Simulation summary

1. short-circuited Mo(110)/Hf0.5Zr0.5O2(001)/Mo(110) capacitor with a polar Pca2_1 film, 8 cation planes thick, ordered alloy, bcc Mo strained to fit the film, single domain, polarization counted from cubic fluorite, with Ge in place of all the outermost cations at its top interface, at the bottom electrode: RPBE on r2SCAN+rVV10 geometries (remark: the same calculation in r2SCAN+rVV10 missed its lab check; an interface reacted; includes any change in the interface's bonding) Φn(P away from electrode) − Φn(P toward electrode) 0.04 eV